First-principles data

| crystal | space group | method | remark | mean Fermi velocity [10⁵ m/s] |
|---|---|---|---|---|
| LaAlSi | P-6m2 | DFT-PBEsol | doubtful | 3.616 |
| W2MoPt | P4/mmm | MS2 | doubtful | 5.936 |